DFT results

ordered AlSe0.5S0.5 [No. 156] was studied in rVV10 (remark: without LO-TO splitting), where its highest Γ-point phonon frequency equals 458 cm⁻¹. Within DFT (LDA), ordered In0.75Al0.25As0.75Sb0.25 [No. 25] (remark: without LO-TO splitting) is found to have a highest Γ-point phonon frequency of 339 cm⁻¹.